DFT results

trigonal MgZnSe2 in P3m1, #156, Zn(i)^× center, supercell of 36 atoms by DFT (PBEsol) → greatest distance moved by any host atom 0.101 angstrom
trigonal CdZnTe2 in P3m1, #156, Te(i)^× center, supercell of 36 atoms by DFT (PBE) → greatest distance moved by any host atom 1.538 angstrom
cubic Co in Fm-3m, #225, Co(i)^× center, supercell of 27 atoms by r2SCAN meta-GGA → greatest distance moved by any host atom 0.955 angstrom
trigonal ZnI2O6 in P3, #143, Li(i)^× center, supercell of 27 atoms by PBE+D3(BJ) → greatest distance moved by any host atom 1.994 angstrom
trigonal TaMoSSe3 in P3m1, #156, H(i)^× center, supercell of 24 atoms by PBE+D3(BJ) → greatest distance moved by any host atom 0.038 angstrom
monoclinic MgZn2O3 in Cm, #8, O(i)^× center, supercell of 36 atoms by r2SCAN meta-GGA → greatest distance moved by any host atom 0.770 angstrom
hexagonal Nb3CN2 in P-6m2, #187, N(i)^× center, supercell of 24 atoms by DFT (PBEsol) → greatest distance moved by any host atom 0.415 angstrom
trigonal PbSb2O6 in P-31m, #162, H(i)^× center, supercell of 27 atoms by DFT (PBE) → greatest distance moved by any host atom 0.268 angstrom
Ga3PAsSb in P3m1, neutral Li interstitial, 24-atom cell by DFT-LDA → greatest distance moved by any host atom 0.090 angstrom
orthorhombic SiSn in Imm2, #44, Sn(Si)^× center, supercell of 32 atoms by DFT (PBE) (remark: doubtful) → greatest distance moved by any host atom 0.212 angstrom
Al2TeSe in R3m, neutral Li interstitial, 28-atom cell by PBE+D3(BJ) → greatest distance moved by any host atom 0.111 angstrom
orthorhombic Hf3C2N in Immm, #71, H(i)^× center, supercell of 30 atoms by DFT (PBEsol) → greatest distance moved by any host atom 0.092 angstrom